DFT results

formula  case  theory  remark  charge state stable throughout the band gap of In$_{0.5}$Ga$_{0.5}$As [e]
As on Ga's site with added H near the interface of Al2O3 on cation-terminated In0.5Ga0.5As(001)  3.1 Å below interface 1 on the In$_{0.5}$Ga$_{0.5}$As side, top Al$_2$O$_3$/cation-terminated In$_{0.5}$Ga$_{0.5}$As(001) interface  r2SCAN  one site in one model; shallow levels aren't counted; the passivant doesn't stay bonded at the defect  1